First-principles data

- PtPd2NiSi4 (Pm, monoclinic), biaxially strained by +0.75% in the (001) plane: DFT (LDA) theoretical energy band gap 0.00 eV
- Ti3B2Si (P63/mmc, hexagonal): DFT-PBE cell volume per atom 13.2 Å³ per atom
- Ba2BiVO6 (P4/mmm, tetragonal): DFT-r2SCAN net magnetic moment μ 0.09 μ_B/atom
- Ag2Pd7Sn3 (P3m1), on the lattice of Ag2Cu7Sn3: DFT-PBEsol average nearest-neighbor distance ⟨dNN⟩ 2.654 angstrom, first-shell ⟨d⟩ at the Pd site 2.829 angstrom
- SiGe5 (I-4m2, tetragonal), under 3 GPa pressure: HSE06@PBE theoretical energy band gap 0.91 eV
- Cs2IBr (Fm-3m, cubic): DFT-PBEsol total (electronic + ionic) dielectric constant 8.7
- Cu2NiSe3 (P-6m2, hexagonal), under 1.5 GPa pressure: rVV10 (remark: doubtful) net magnetic moment μ 0.09 μ_B/atom
- FeB-type MnB (Pnma, orthorhombic): DFT-PBEsol net magnetic moment μ 0.88 μ_B/atom; vs experimental value: saturation moment per atom = 0.97 μB (0 K)
- LaYSc2O6 (Cm, monoclinic), under uniaxial strain of +2.25% in the [100] direction: DFT-PBEsol strain energy 2.312 meV atom⁻¹, uniaxial stress (+ tensile, − compressive) 2.676 GPa
- Sn2ZrGeS4Se4 (C2, monoclinic): DFT-PBEsol cell volume per atom 28.2 Å³ per atom
- HfTe2 (P-3m1, trigonal): DFT (LDA) cell volume per atom 27.3 Å³ per atom
- WMoSe4 (P-3m1, trigonal), biaxially strained by +3% in the (0001) plane: PBE+D3(BJ) cell length a 3.378 angstrom, length of lattice vector c 25.22 angstrom, theoretical density 7.938 g/cm^3, average nearest-neighbor distance ⟨dNN⟩ 2.552 angstrom, distance from tungsten to the closest atom in its first coordination shell 2.555 angstrom, distance from W to its farthest first-shell neighbor 2.555 angstrom